Calculated properties

BrCl5Rb2Ru (I4mm, No. 107), (100) surface plane, t_film = 10.6 Å by DFT-PBEsol -> magnetic moment 0.2 μB per atom
HfNi6Zn (P-6m2, No. 187) by r2SCAN+rVV10 -> magnetic moment 0.1 μB per atom
Co4Fe5Pd (P4/m, No. 83), (110) surface plane, t_film = 9.0 Å by DFT-HSE06 -> magnetic moment 2.4 μB per atom
V2FePt5 (Cmmm) by SCAN+rVV10 (remark: doubtful) -> magnetic moment 0.1 μB per atom
EuGe2Rh2 (I4/mmm, No. 139) by DFT-HSE06 -> magnetic moment 1.4 μB per atom
Br6Li2U (C2/m, No. 12) by DFT-PBEsol -> magnetic moment 0.2 μB per atom
NiO5Ti2 (Cmcm, No. 63), (001) surface plane, t_film = 4.9 Å by EV93 -> magnetic moment 0.2 μB per atom
Cu3MnTe4 (P-43m, No. 215) by DFT-HSE06 -> magnetic moment 0.3 μB per atom
CoNiCu3, (11-20) film, about 7 Å thick, with Ru for the outermost Co by DFT-HSE06 -> magnetic moment 0.6 μB per atom
Co4Ga3Zn (R-3m, No. 166), (10-10) surface plane, t_film = 3.5 Å by DFT-PBEsol -> magnetic moment 0.5 μB per atom
Co2O7P2 (P2_1/c, No. 14), (010) surface plane, t_film = 14.5 Å by r2SCAN+rVV10 (remark: not the ground state) -> magnetic moment 0.5 μB per atom
CuMn4O8 (C2/m, No. 12), (100) surface plane, t_film = 3.8 Å by DFT-r2SCAN -> magnetic moment 1.0 μB per atom
CrCo4 (I4/m), (001) surface, 3.4 Å film by DFT-PBEsol (remark: doubtful: the cells may be in different spin or electronic states, so their differences needn't come from the stated change) -> magnetic moment 2.1 μB per atom
S2Se2V3 (Cm, No. 8) by DFT-r2SCAN -> magnetic moment 0.3 μB per atom
Co8Si (I4/mmm, No. 139), (110) surface plane, t_film = 15.6 Å by DFT-PBEsol -> magnetic moment 1.3 μB per atom
Rb2S6Tb3Tl (C2/m, No. 12) by DFT-r2SCAN -> magnetic moment 1.5 μB per atom
FeNi5 (P4/mmm, No. 123), (110) surface plane, t_film = 6.9 Å by DFT-HSE06 -> magnetic moment 1.3 μB per atom
FeSb2 (Pnnm), (010) surface, 9.6 Å film by DFT-PBEsol -> magnetic moment 0.4 μB per atom
F4FeMg (C2/c, No. 15), (001) surface plane, t_film = 7.1 Å by DFT-HSE06 -> magnetic moment 0.7 μB per atom
Cl6Mg2Mn (C2/m, No. 12), freestanding sheet, layer number N = 1 by HISS -> magnetic moment 0.6 μB per atom
CoF8MgZn2 (P-1, No. 2) by r2SCAN+rVV10 -> magnetic moment 0.2 μB per atom
Co2Cu3Pt2 (C2/m, No. 12), (100) surface plane, t_film = 10.2 Å by DFT-r2SCAN -> magnetic moment 0.6 μB per atom
O6OsRuSr (P312, No. 149), (11-20) surface plane, t_film = 10.5 Å by mBEEF (remark: doubtful) -> magnetic moment 0.1 μB per atom
TiFe2Co5 (I4/mmm), (100) surface, 5.8 Å film by DFT-r2SCAN (remark: doubtful) -> magnetic moment 1.7 μB per atom